When orthorhombic ordered Cu2GeSe1.5S1.5 in Pmm2, orthorhombic (Pmm2 ordered phase, 56% dissimilar pairs) is calculated with r2SCAN, the a-axis lattice constant is 3.871 Å, the cell length b is 11.39 Å, the c is 5.412 Å, the D_calc is 5.097 g cm⁻³ and the average nearest-neighbor distance is 2.299 Å. We ran PBEsol on rhombohedral CdBe2S2Se in R3m, rhombohedral (remark: doubtful) and found that its ⟨ε_∞⟩ is 6.467 and its zero-frequency electronic refractive index (directional average) is 2.543. We ran optB86b-vdW on triclinic PbSnGePAs in P1, triclinic (same cell size and shape as CdSnGePAs) and found that its calculated VBM–CBM gap is 0.0 eV. When trigonal ZrNbInC in P-3m1, trigonal is calculated with MACE-MPA-0 (machine-learned potential), the B_0 is 146 GPa. We ran PET-OMat-S (machine-learned potential) on tetragonal Bi8O8Te3S in P4/mmm, tetragonal and found that its cell volume per atom is 20 Å3/atom. We ran HSE06 on rhombohedral ordered In0.625Al0.375P0.5Sb0.5 in R3m, rhombohedral and found that its calculated E_g^dir is 0.188 eV. When tetragonal MgPd5Al4 in P4/mmm, tetragonal ((100) in-plane biaxial strain of -3%) is calculated with PBEsol, the density of states within about 0.2 eV of the Fermi energy is 0.345 states/eV per atom and the mean in-plane stress σ_∥ (positive = tensile) is -3.674 GPa. When Li4SiGeS6 in Cm (+3% biaxial strain in the (001) plane) is calculated with vdW-DF-cx, the calculated E_g^dir is 1.193 eV. When tetragonal MgGeTe2 in P4/mmm, tetragonal is calculated with SCAN+rVV10, the cell volume per atom is 26 Å3/atom. We ran HSE06 on rhombohedral Pb4SnS3Te2 in R3m, rhombohedral and found that its calculated E_g^dir is 0.745 eV. We ran PBEsol+DMFT on orthorhombic AgFe2SbTe4 in Aem2, orthorhombic ((001) in-plane biaxial strain of +1.2%) and found that its maximum dynamically screened moment of a d shell in the paramagnetic state is 2.577 Bohr magnetons and its max. d-shell μ_inst is 2.742 Bohr magnetons. When trigonal Nb2VSe4Te2 in P3m1, trigonal is calculated with rev-vdW-DF2, the magnetic moment per atom is 0.1 μB per atom. We ran LMBJ on NaBa2Sr2B3N6 in Fmmm and found that its electron effective mass m* is 0.63 m_0. When stibnite-type Bi2S3 ((100) in-plane biaxial strain of -1.5%) is calculated with HSE06+D3(BJ), the calculated E_g^dir is 2.026 eV. Experimentally, Bi2S3 (Pnma) has a smallest direct gap of 1.7 eV (electrodeposited film). When trigonal ordered Rb0.5K2.5P in P3m1, trigonal is calculated with r2SCAN (remark: without LO-TO splitting), the highest Γ-point phonon frequency is 173 cm⁻¹. When NbMo3S4Se4 in P-6m2 is calculated with v2-sregTM, the density of states within about 0.4 eV of the Fermi energy is 0.220 states/eV per atom. We ran r2SCAN on trigonal Fe2In3 in P-3m1, trigonal and found that its magnetic moment per atom is 1.0 μB per atom. We ran rev-vdW-DF2 on rhombohedral Ga2S2Te in R-3m, rhombohedral and found that its cell volume per atom is 22 Å3/atom. We ran PET-OMat-S (machine-learned potential) on orthorhombic SiNiGe in Pnma, orthorhombic and found that its cell volume per atom is 15 Å3/atom. We ran LDA on hexagonal HgSnSeTe in P63mc, hexagonal (under an applied pressure of 4.5 GPa) and found that its calculated VBM–CBM gap is 0.0 eV. When triclinic C24H15F6O8PS8 in P-1, triclinic is calculated with HSE06+D3(BJ), the calculated VBM–CBM gap is 0.3 eV. We ran r2SCAN on rhombohedral BaNi3 in R-3m, rhombohedral ((0001) in-plane biaxial strain of +1.5%) and found that its a-axis lattice constant is 4.147 Å, its c is 15.85 Å, its D_calc is 6.616 g cm⁻³, its average nearest-neighbor distance is 2.513 Å, its minimum first-shell distance around Ni is 2.403 Å and its maximum first-shell bond length around nickel is 2.429 Å. We ran AM05 on rhombohedral ordered Mg0.2Cd0.8S0.8Te0.2 in R3m, rhombohedral (under uniaxial strain of +2.4% in the [0001] direction) and found that its calculated VBM–CBM gap is 0.0 eV. When tetragonal ordered NaO4I0.5Br0.5 in I-4m2, tetragonal is calculated with HSE06, the cell volume per atom is 16 Å3/atom.